Calculated properties

We ran HSE06 (relaxed in HSE06) on a single H2O inserted as an intact molecule or an OH pair into an a-InGaZnO4 model cooled at 270 K/ps (at a site beside a void where it rests at charge 0 as two hydroxyls, with O bonded to Ga at 2.04 Å, In at 2.15 Å, In at 2.27 Å, and O bonded to Zn at 2.00 Å, In at 2.22 Å, In at 2.35 Å) (remark: a learned potential made the glass; not checked against measurements, and a related check on crystals missed; one site in one model) and found that its energy of the hydroxyl pair with respect to the undissociated molecule is -0.32 eV. When incorporated water (one molecule, as H2O or two hydroxyls) in amorphous In-Ga-Zn-O with [In]:[Ga]:[Zn] = 10:1:1 (void-adjacent site average) is calculated with HISS (remark: a learned potential made the glass; not checked against measurements, and a related check on crystals missed), the energy of the hydroxyl pair with respect to the undissociated molecule is -0.78 eV.